DFT results

Formula	Space group	Case	Theory	E<sub>vac</sub> − E<sub>F</sub> [eV]
Pt2Mo-type VNi2	Immm	(001) surface, 15.0 Å film	WC	4.46